compound; case; theory; remark; log10 of the Eyring rate per bond in s⁻¹ (80 °C, 1 mol/L of etchant); log10 of the Eyring rate per bond in s⁻¹ (160 °C, 1 mol/L of etchant)
aqueous cleavage of the Si-O bond of Si(CH3)(OH)2-OSiH3 (a cluster model of a low-k organosilicate) by water (helped by H2PO4⁻); associative attack at 1 molar etchant, with 3 more water molecules included explicitly; r2SCAN-D4/SMD//B3LYP-D4; "this method missed its lab check; the change with temperature is unreliable"; 0.0; 0.5